{"formula": "parallel bilayer of ZrS2 on H-MoTe2 in AbA BcA stacking", "case": "sites lettered from the bottom, anions in capitals, strained to a common lattice", "xc": "rev-vdW-DF2", "remark": "not checked against measurements; rough, as the gap is nearly or fully closed; a negative gap means that bands overlap", "computed electronic band gap [eV]": 0.0}
{"formula": "wurtzite GaN with Ge on 18.8% of the cation sites and compensating vacancies on 6.25% of the cation sites", "case": "stress-free, one quasi-random Ga36Ge9N48 cell", "xc": "r2SCAN+rVV10", "remark": "the same calculation in HSE06 missed its lab check", "computed electronic band gap (counting any defect levels) [eV]": 1.6}
{"formula": "Si,C-codoped wurtzite AlN with 8.33% of the cation sites occupied by Si and 8.33% of the anion sites by C", "case": "stress-free, one quasi-random Al44Si4C4N44 cell", "xc": "r2SCAN+rVV10", "remark": "the same calculation in HSE06 missed its lab check", "computed electronic band gap (counting any defect levels) [eV]": 4.2}
{"formula": "ZrO₂, tetragonal, S.G. P42/nmc, 12.5% of cation sites occupied by Ce", "case": "clamped to the polar phase's (001) plane at -2% biaxial strain, in its own lowest orientation, one quasi-random Zr28Ce4O64 cell", "xc": "HSE06 on r2SCAN+rVV10 geometries", "remark": "not checked against measurements", "computed electronic band gap (counting any defect levels) [eV]": 4.1}
{"formula": "polar orthorhombic (Pca21) ZrO₂ with Ga on 3.12% of the cation sites and Ta on 3.12% of the cation sites", "case": "stress-free, one quasi-random Zr30GaTaO64 cell, lowest unconstrained path found for polarization reversal in 32 formula units", "xc": "HSE06 on r2SCAN+rVV10 geometries", "computed electronic band gap (at the transition state) [eV]": 5.5}
{"formula": "polar Pca2₁ Hf₀.₅Zr₀.₅O₂ containing La on 12.5% of cation sites together with compensating O-site vacancies on 3.12% of O sites", "case": "(001) film at 0% biaxial strain, one quasi-random Hf14Zr14La4O62 cell", "xc": "r2SCAN+rVV10", "remark": "not checked against measurements", "computed electronic band gap (counting any defect levels) [eV]": 4.2}
{"formula": "180° (100) wall between ferroelectric domains of Pca21 orthorhombic ZrO₂", "case": "with the tetragonal pattern kept and the polar layers in register, strained across the polar axis by +3% along a and 0% along b", "xc": "HSE06 on r2SCAN+rVV10 geometries", "remark": "not checked against measurements", "computed electronic band gap (of a single domain, on the supercell's k-mesh) [eV]": 5.5, "computed electronic band gap (with the walls, on the supercell's k-mesh) [eV]": 5.5, "valence band edge relative to the single-domain value [eV]": -0.01, "CBM relative to the single-domain CBM [eV]": 0.04}
{"formula": "Sr₃Ti₂O₇:Ca (Ruddlesden-Popper structure, 4 Ca in place of Sr per 2 f.u.)", "case": "lowest arrangement found, stress-free, space group Cmc21", "xc": "r2SCAN+rVV10", "remark": "not checked against measurements", "computed electronic band gap [eV]": 2.5}